DFT results

Calculations on trigonal Ag<sub>8</sub>In<sub>3</sub>O<sub>6</sub> in P-3, No. 147 with r2SCAN meta-GGA yield a crystallographic density D<sub>x</sub> of 8.70 g cm⁻³, a formation energy ΔE<sub>cp</sub> relative to the most competing phases of 56 meV/atom, a cohesive energy (E<sub>coh</sub>) of 3.60 eV atom⁻¹ and an electronic DOS g(E<sub>F</sub>) of 0.09 per eV per atom. With r²SCAN+U, we obtain for rhombohedral gallium(III) molybdate in R-3, No. 148 a net magnetic moment μ of 0.00 μ_B/atom. With r2SCAN meta-GGA, we obtain for the (001) face of tetragonal Li<sub>2</sub>SrRuSi in P4/nmm, No. 129 a surface energy γ of 0.42 J m-2. Calculations on rhombohedral YPaO<sub>4</sub> in R-3m, No. 166 with HSEsol yield a net magnetic moment μ of 0.00 μ_B/atom. Calculations on rhombohedral Mn<sub>4</sub>Co<sub>3</sub> in R-3, No. 148 with r2SCAN meta-GGA yield a volume per atom of 11.9 Å³ per atom. With r2SCAN meta-GGA, we obtain for the (110) face of cubic Ir<sub>3</sub>Sn<sub>7</sub> in Im-3m, No. 229 a surface energy γ of 0.84 J m-2. Calculations on the (120) face of orthorhombic ordered Ni<sub>2</sub>Sn<sub>0.5</sub>Ge<sub>0.5</sub> in Pmn2<sub>1</sub>, No. 31 (non-spin-polarized) with r2SCAN meta-GGA yield a work function φ of 4.70 eV. With r2SCAN meta-GGA, we obtain for Ta6Au3N2 in C2/m a volume per atom of 15.4 Å³ per atom. With r2SCAN meta-GGA, we obtain for hexagonal LuNi<sub>3</sub>Rh<sub>3</sub>As<sub>4</sub> in P-6m2, No. 187 a net magnetic moment μ of 0.00 μ_B/atom. With optB86b-vdW, we obtain for trigonal dithallium oxide in P-3m1, No. 164 a crystallographic density D<sub>x</sub> of 10.06 g cm⁻³ and a formation energy ΔE<sub>cp</sub> relative to the most competing phases of -83 meV/atom. When Tl2O (rhombohedral, R-3m) is measured, the density is 10.36 g/cm³. Calculations on tetragonal NiSn<sub>3</sub>As<sub>4</sub> in I-42m, No. 121 with r²SCAN+rVV10 yield a G of 26 GPa and an elastic modulus of 70 GPa. With r2SCAN meta-GGA, we obtain for the (101) surface of SrCo2O4 in Pnma (no spin) a surface energy γ of 1.84 J m-2.